Within r²SCAN+rVV10 with HSE06 band edges, P42/mnm FeF2 (101) on top of P42/mnm MgF2 (101) is found to have a valence band lineup (FeF2 measured from MgF2) of 4.63 eV and a conduction band lineup (FeF2 measured from MgF2) of -1.29 eV.

Pna21 BiInO3 (110) on top of Pm-3m BaSnO3 (100) was studied in r²SCAN+rVV10 with HSE06 band edges, where its valence band lineup (BiInO3 measured from BaSnO3) equals 1.24 eV and its conduction band lineup (BiInO3 measured from BaSnO3) equals 2.49 eV.

F-43m SiC (110) on top of Fm-3m PbSe (110) was studied in r²SCAN+rVV10 with HSE06 band edges, where its valence band lineup (SiC measured from PbSe) equals -1.17 eV and its conduction band lineup (SiC measured from PbSe) equals 0.747 eV.

F-43m ZnS (110) on top of Pnnm RuAs2 (010) was studied in r²SCAN+rVV10 with HSE06 band edges, where its valence band lineup (ZnS measured from RuAs2) equals -0.602 eV and its conduction band lineup (ZnS measured from RuAs2) equals 1.80 eV.